Calculated properties

r2SCAN+rVV10 predicts that the reaction Y-O + H2 → Y-H + H-O of one molecule with one Y-O bond in amorphous Y2O3 (at one 2.29 Å bond picked for a low transition state, with the attacked Y bonded to 6 O, and the leaving O to 3 Y at angles of 104° and 151° to the bond, with the molecule beside it, before it reacts) (remark: a learned potential made the glass) has a distance from the attacked Y to the leaving O of 2.36 Å, a distance from the attacked Y to the molecule's attacking H of 2.55 Å, a distance from the molecule's attacking H to the transferred H of 0.79 Å and a distance from the leaving O to the transferred H of 1.74 Å.